First-principles data

According to DFT (r2SCAN), tetragonal Hf2VAu in P4/mmm has a ρ(300 K) of 40.5 μΩ-cm.